First-principles data

crystal	symmetry	functional	electron band mass [m0]
Sb2TeS5	Cmcm	r2SCAN+rVV10	0.14
C6H10N3O11P2Tb	C2/c, #15	r2SCAN+rVV10	15.00
Li2NpCl6	P4_2/mnm, #136	DFT (r2SCAN)	15.00
Ag6Mo10O33	P-1, #2	DFT (r2SCAN)	6.20
RbK3P2O7	C2221	DFT (r2SCAN)	0.58
CuTa2O6	C2/m, #12	DFT (r2SCAN)	5.40
KGa(PO4)F	Pna21	DFT (r2SCAN)	0.50
C26H28O4	P-1	r2SCAN+rVV10	6.20